DFT results

NaTmMgCl₆ (space group P-31c) was studied in r2SCAN+rVV10, where its main component Vzz of the EFG tensor at Na equals -0.038 ×10²¹ V/m², its Na-site field-gradient asymmetry parameter equals 0.00, its absolute value of the nuclear quadrupole coupling constant of sodium equals 0.094 MHz, its highest Na NQR frequency equals 0.047 MHz, its main component Vzz of the EFG tensor at Mg equals 0.00 ×10²¹ V/m² and its main component Vzz of the EFG tensor at Cl equals -5.45 ×10²¹ V/m². Ba₃Au₄Zn₂Al₂ (space group P-3m1) was studied in r²SCAN, where its main component Vzz of the EFG tensor at Zn equals 8.72 ×10²¹ V/m², its Zn-site field-gradient asymmetry parameter equals 0.00, its absolute value of the nuclear quadrupole coupling constant of zinc equals 25.7 MHz, its highest Zn NQR frequency equals 7.72 MHz, its main component Vzz of the EFG tensor at Al equals -0.35 ×10²¹ V/m² and its Al-site field-gradient asymmetry parameter equals 0.00. La3BiTe3 (space group R-3) was studied in r2SCAN+rVV10, where its main component Vzz of the EFG tensor at La equals -4.01 ×10²¹ V/m², its La-site field-gradient asymmetry parameter equals 0.62, its absolute value of the nuclear quadrupole coupling constant of lanthanum equals 20.0 MHz, its highest La NQR frequency equals 4.10 MHz, its main component Vzz of the EFG tensor at Bi equals 2.94 ×10²¹ V/m² and its Bi-site field-gradient asymmetry parameter equals 0.00. Within r²SCAN, SmZn₂ (space group Imma) is found to have a main component Vzz of the EFG tensor at Zn of 3.41 ×10²¹ V/m², a Zn-site field-gradient asymmetry parameter of 0.17, an absolute value of the nuclear quadrupole coupling constant of zinc of 10.1 MHz and a highest Zn NQR frequency of 3.00 MHz. C7H6CuN4 (space group Cmcm) was studied in r2SCAN+rVV10, where its main component Vzz of the EFG tensor at Cu equals 1.79 ×10²¹ V/m², its Cu-site field-gradient asymmetry parameter equals 0.32, its absolute value of the nuclear quadrupole coupling constant of copper equals 9.54 MHz, its highest Cu NQR frequency equals 4.85 MHz, its main component Vzz of the EFG tensor at N equals 6.47 ×10²¹ V/m² and its N-site field-gradient asymmetry parameter equals 0.30. Within r²SCAN, TiNb10 (space group C2/m) is found to have a main component Vzz of the EFG tensor at Ti of 0.16 ×10²¹ V/m², a Ti-site field-gradient asymmetry parameter of 0.52, an absolute value of the nuclear quadrupole coupling constant of titanium of 0.984 MHz and a highest Ti NQR frequency of 0.205 MHz. Within r²SCAN, Ca2ScPd4Ga3 (space group P-4m2) is found to have a main component Vzz of the EFG tensor at Ca of 0.98 ×10²¹ V/m², a Ca-site field-gradient asymmetry parameter of 0.49, an absolute value of the nuclear quadrupole coupling constant of calcium of 0.964 MHz, a highest Ca NQR frequency of 0.201 MHz, a main component Vzz of the EFG tensor at Sc of 2.05 ×10²¹ V/m² and a Sc-site field-gradient asymmetry parameter of 0.00. LaPuNI2Br (space group C2/m) was studied in r2SCAN+rVV10, where its main component Vzz of the EFG tensor at La equals -8.26 ×10²¹ V/m², its La-site field-gradient asymmetry parameter equals 0.97, its absolute value of the nuclear quadrupole coupling constant of lanthanum equals 41.2 MHz, its highest La NQR frequency equals 7.93 MHz, its main component Vzz of the EFG tensor at N equals 2.03 ×10²¹ V/m² and its N-site field-gradient asymmetry parameter equals 0.86. Within r²SCAN, La₂Pd₄SbAs₃ (space group P-4m2) is found to have a main component Vzz of the EFG tensor at La of 1.54 ×10²¹ V/m², a La-site field-gradient asymmetry parameter of 0.93, an absolute value of the nuclear quadrupole coupling constant of lanthanum of 7.69 MHz, a highest La NQR frequency of 1.49 MHz, a main component Vzz of the EFG tensor at Sb of -19.0 ×10²¹ V/m² and a Sb-site field-gradient asymmetry parameter of 0.00. Within r²SCAN, Y2Ni2Al (space group Cmmm) is found to have a main component Vzz of the EFG tensor at Al of -2.62 ×10²¹ V/m², an Al-site field-gradient asymmetry parameter of 0.18, an absolute value of the nuclear quadrupole coupling constant of aluminum of 9.27 MHz and a highest Al NQR frequency of 2.76 MHz. Within r²SCAN, Ni₈Ga₂Sb (space group C2/m) is found to have a main component Vzz of the EFG tensor at Ga of -3.05 ×10²¹ V/m², a Ga-site field-gradient asymmetry parameter of 0.94, an absolute value of the nuclear quadrupole coupling constant of gallium of 12.6 MHz, a highest Ga NQR frequency of 7.18 MHz, a main component Vzz of the EFG tensor at Sb of -6.36 ×10²¹ V/m² and a Sb-site field-gradient asymmetry parameter of 0.13. Within r2SCAN+U+rVV10, Rb₂MnCl₆ (space group Fm-3m) is found to have a main component Vzz of the EFG tensor at Rb of 0.00 ×10²¹ V/m², a main component Vzz of the EFG tensor at Mn of -0.011 ×10²¹ V/m², a Mn-site field-gradient asymmetry parameter of 0.00, an absolute value of the nuclear quadrupole coupling constant of manganese of 0.088 MHz, a highest Mn NQR frequency of 0.026 MHz and a main component Vzz of the EFG tensor at Cl of 19.4 ×10²¹ V/m². ScZrZn₂Ga₂ (space group P-3m1) was studied in r²SCAN, where its main component Vzz of the EFG tensor at Sc equals -3.19 ×10²¹ V/m², its Sc-site field-gradient asymmetry parameter equals 0.00, its absolute value of the nuclear quadrupole coupling constant of scandium equals 17.0 MHz, its highest Sc NQR frequency equals 3.64 MHz, its main component Vzz of the EFG tensor at Zr equals -8.22 ×10²¹ V/m² and its Zr-site field-gradient asymmetry parameter equals 0.00. Ra₂MnPuO₆ (space group Fm-3m) was studied in r2SCAN+U, where its main component Vzz of the EFG tensor at Ra equals 0.58 ×10²¹ V/m², its Ra-site field-gradient asymmetry parameter equals 0.58, its main component Vzz of the EFG tensor at Mn equals -0.41 ×10²¹ V/m², its Mn-site field-gradient asymmetry parameter equals 0.42, its absolute value of the nuclear quadrupole coupling constant of manganese equals 3.31 MHz and its highest Mn NQR frequency equals 0.960 MHz. Within r²SCAN, ScNiRh₄In₂ (space group P4/mmm) is found to have a main component Vzz of the EFG tensor at Sc of -0.04 ×10²¹ V/m², a Sc-site field-gradient asymmetry parameter of 0.00, an absolute value of the nuclear quadrupole coupling constant of scandium of 0.226 MHz, a highest Sc NQR frequency of 0.048 MHz, a main component Vzz of the EFG tensor at Ni of 8.62 ×10²¹ V/m² and a Ni-site field-gradient asymmetry parameter of 0.00. ScNi₄Au (space group F-43m) was studied in r²SCAN, where its main component Vzz of the EFG tensor at Sc equals 0.00 ×10²¹ V/m², its main component Vzz of the EFG tensor at Ni equals 0.36 ×10²¹ V/m², its Ni-site field-gradient asymmetry parameter equals 0.00, its absolute value of the nuclear quadrupole coupling constant of nickel equals 1.42 MHz, its highest Ni NQR frequency equals 0.710 MHz and its main component Vzz of the EFG tensor at Au equals 0.00 ×10²¹ V/m². LiSrSnN (space group I4mm) was studied in r²SCAN, where its main component Vzz of the EFG tensor at Li equals -0.30 ×10²¹ V/m², its Li-site field-gradient asymmetry parameter equals 0.00, its absolute value of the nuclear quadrupole coupling constant of lithium equals 0.295 MHz, its highest Li NQR frequency equals 0.147 MHz, its main component Vzz of the EFG tensor at Sr equals 13.1 ×10²¹ V/m² and its Sr-site field-gradient asymmetry parameter equals 0.00. NaInTe (space group Cmcm) was studied in r2SCAN+rVV10, where its main component Vzz of the EFG tensor at Na equals 0.20 ×10²¹ V/m², its Na-site field-gradient asymmetry parameter equals 0.67, its absolute value of the nuclear quadrupole coupling constant of sodium equals 0.503 MHz, its highest Na NQR frequency equals 0.269 MHz, its main component Vzz of the EFG tensor at In equals -19.4 ×10²¹ V/m² and its In-site field-gradient asymmetry parameter equals 0.72. AcURu₂ (space group R-3m) was studied in r²SCAN, where its main component Vzz of the EFG tensor at Ac equals -4.54 ×10²¹ V/m², its Ac-site field-gradient asymmetry parameter equals 0.00, its main component Vzz of the EFG tensor at Ru equals -7.75 ×10²¹ V/m², its Ru-site field-gradient asymmetry parameter equals 0.00, its absolute value of the nuclear quadrupole coupling constant of ruthenium equals 86.2 MHz and its highest Ru NQR frequency equals 25.8 MHz. Ba₂As₂TeO₉ (space group P-1) was studied in r²SCAN, where its main component Vzz of the EFG tensor at Te equals -50.7 ×10²¹ V/m² and its Te-site field-gradient asymmetry parameter equals 0.09. La₂Cu₃AuGe₄ (space group P-4m2) was studied in r²SCAN, where its main component Vzz of the EFG tensor at La equals 2.46 ×10²¹ V/m², its La-site field-gradient asymmetry parameter equals 0.04, its absolute value of the nuclear quadrupole coupling constant of lanthanum equals 12.3 MHz and its highest La NQR frequency equals 2.63 MHz. NbSI (space group F-43m) was studied in r2SCAN+rVV10, where its main component Vzz of the EFG tensor at Nb equals 3.36 ×10²¹ V/m², its Nb-site field-gradient asymmetry parameter equals 0.50, its absolute value of the nuclear quadrupole coupling constant of niobium equals 26.0 MHz, its highest Nb NQR frequency equals 4.25 MHz, its main component Vzz of the EFG tensor at S equals -1.88 ×10²¹ V/m² and its S-site field-gradient asymmetry parameter equals 0.44. glaserite-type Na₃Fe(PO₄)₂ was studied in r2SCAN+U, where its main component Vzz of the EFG tensor at Fe equals -2.57 ×10²¹ V/m², its Fe-site field-gradient asymmetry parameter equals 0.87, its main component Vzz of the EFG tensor at P equals -2.25 ×10²¹ V/m² and its P-site field-gradient asymmetry parameter equals 0.17. Rb2SrSnBr6 (space group P21/c) was studied in r2SCAN+rVV10, where its main component Vzz of the EFG tensor at Rb equals -1.61 ×10²¹ V/m², its Rb-site field-gradient asymmetry parameter equals 0.27, its absolute value of the nuclear quadrupole coupling constant of rubidium equals 5.19 MHz, its highest Rb NQR frequency equals 2.63 MHz, its main component Vzz of the EFG tensor at Sr equals 0.92 ×10²¹ V/m² and its Sr-site field-gradient asymmetry parameter equals 0.15. Within r²SCAN, Ca2YBiO6 (space group R-3) is found to have a main component Vzz of the EFG tensor at Bi of -8.08 ×10²¹ V/m², a Bi-site field-gradient asymmetry parameter of 0.00, an absolute value of the nuclear quadrupole coupling constant of bismuth of 82.4 MHz, a highest Bi NQR frequency of 13.7 MHz, a main component Vzz of the EFG tensor at O of 8.47 ×10²¹ V/m² and an O-site field-gradient asymmetry parameter of 0.21. Within r2SCAN+rVV10, C₈H₁₆N₆O₆S₂ (space group P-1) is found to have a main component Vzz of the EFG tensor at S of -1.13 ×10²¹ V/m², a S-site field-gradient asymmetry parameter of 0.91, an absolute value of the nuclear quadrupole coupling constant of sulfur of 1.89 MHz and a highest S NQR frequency of 1.07 MHz. Ca₂PtZn₇ (space group P-4m2) was studied in r²SCAN, where its main component Vzz of the EFG tensor at Ca equals 0.59 ×10²¹ V/m², its Ca-site field-gradient asymmetry parameter equals 0.01, its absolute value of the nuclear quadrupole coupling constant of calcium equals 0.587 MHz and its highest Ca NQR frequency equals 0.126 MHz. Within r2SCAN+rVV10, C₃H₆Br₂Cu₂N₆ (space group P2₁/m) is found to have a main component Vzz of the EFG tensor at Cu of -6.29 ×10²¹ V/m², a Cu-site field-gradient asymmetry parameter of 0.49, an absolute value of the nuclear quadrupole coupling constant of copper of 33.4 MHz, a highest Cu NQR frequency of 17.4 MHz, a main component Vzz of the EFG tensor at Br of 13.1 ×10²¹ V/m² and a Br-site field-gradient asymmetry parameter of 0.77. Within r²SCAN, La₃Ru₂B₂N₃ (space group I4/mmm) is found to have a main component Vzz of the EFG tensor at Ru of 8.99 ×10²¹ V/m², a Ru-site field-gradient asymmetry parameter of 0.00, an absolute value of the nuclear quadrupole coupling constant of ruthenium of 100 MHz, a highest Ru NQR frequency of 30.0 MHz, a main component Vzz of the EFG tensor at B of -1.41 ×10²¹ V/m² and a B-site field-gradient asymmetry parameter of 0.00. MgGa2 (space group P63/mmc) was studied in r²SCAN, where its main component Vzz of the EFG tensor at Mg equals 0.30 ×10²¹ V/m², its Mg-site field-gradient asymmetry parameter equals 0.00, its absolute value of the nuclear quadrupole coupling constant of magnesium equals 1.45 MHz, its highest Mg NQR frequency equals 0.435 MHz, its main component Vzz of the EFG tensor at Ga equals 2.76 ×10²¹ V/m² and its Ga-site field-gradient asymmetry parameter equals 0.00. Within r²SCAN, AcBeH5 (space group R-3c) is found to have a main component Vzz of the EFG tensor at Ac of -0.95 ×10²¹ V/m², an Ac-site field-gradient asymmetry parameter of 0.00, a main component Vzz of the EFG tensor at Be of 0.42 ×10²¹ V/m², a Be-site field-gradient asymmetry parameter of 0.00, an absolute value of the nuclear quadrupole coupling constant of beryllium of 0.533 MHz and a highest Be NQR frequency of 0.267 MHz. Within r2SCAN+U, Cs2PuBr6 (space group Fm-3m) is found to have a main component Vzz of the EFG tensor at Cs of 0.48 ×10²¹ V/m², a Cs-site field-gradient asymmetry parameter of 0.00, an absolute value of the nuclear quadrupole coupling constant of cesium of 0.040 MHz, a highest Cs NQR frequency of 0.009 MHz, a main component Vzz of the EFG tensor at Br of 9.52 ×10²¹ V/m² and a Br-site field-gradient asymmetry parameter of 0.13.